Computed values

At the evGW0@PBEsol level, RbLiCuAs [No. 11] (ε_biax = +2% in the (001) plane) shows a calculated bandgap of 1.03 eV.

According to DFT-r2SCAN, AlB4NP4 [No. 160] has an enthalpy of formation of -0.15 eV/atom.

According to DFT-r2SCAN, Al7PAs6 [No. 160] has a unit-cell parameter a of 3.993 Å, a length of lattice vector c of 68.46 Å, a D_calc of 3.527 g cm⁻³ and a nearest-neighbor distance averaged over all atoms of 2.437 Å.

According to DFT-PBEsol, W3Ru2 [No. 166] has an enthalpy of formation of 0.25 eV/atom.

According to DFT-PBEsol, Fe2Ni [No. 71] (ε_biax = +1% in the (010) plane) has a maximum distance from Ni to its first-shell neighbors of 2.638 Å and a lattice strain perpendicular to the (010) planes of -1.522 %.

According to DFT-r2SCAN, AlSe (aluminum monoselenide) [No. 58] has a threshold energy for strong absorption (10 per micrometer) of 2.784 eV, an optical reflectance for 589 nm light of 22.84 %, a n(589 nm) of 2.829, an extinction coefficient k at 589 nm of 0.072, a n(193 nm) of 1.840 and an extinction coefficient k at 193 nm of 2.096.

According to DFT-r2SCAN, Fe4Cd3Ge [No. 123] (remark: doubtful: it relaxed to a cell whose proportions differ from the given one's by over 8%) has a volume of 15.5 A^3/atom.

At the DFT-HSE06 level, ScSbS [No. 129] (+4.5% [001] uniaxial strain) shows a DOS near EF (about ±0.2 eV) of 0.080 states/eV per atom.

At the DFT-r2SCAN level, Cu3In [No. 225] shows a DOS near EF (about ±0.2 eV) of 0.258 states/eV per atom and an average vF of 12.85 10⁵ m/s.

According to SCAN+rVV10, Ni2CoAl3 [No. 123] has a calculated bandgap of 0.00 eV.

At the DFT-PBEsol level, CdTiTeO6 [No. 163] shows a volume of 12.3 A^3/atom.

According to HSE12, TiTaIrNi5 [No. 25] has a volume of 12.1 A^3/atom.

At the DFT-PBEsol level, NbPt2Ni [No. 139] (remark: without LO-TO splitting) shows a highest-frequency Γ mode without LO–TO splitting of 209 cm^-1.

At the DFT-r2SCAN level, In7GaAs4Bi4 [No. 6] (+0.5% [010] uniaxial strain) shows a volume of 32.6 A^3/atom.

Experiment gives unstrained ZnSiAs2 (I-42d) a smallest direct gap of 2.13 eV (300 K, A transition, electroreflectance). At the DFT-PBEsol level, chalcopyrite ZnSiAs2 [I-42d] (+1.2% uniaxial strain along [001]) shows a calculated lowest direct band-gap energy E_dir of 1.105 eV.

At the DFT-r2SCAN level, Ge6Se5Te [C2/m] (at 8 GPa) shows a calculated bandgap of 0.00 eV.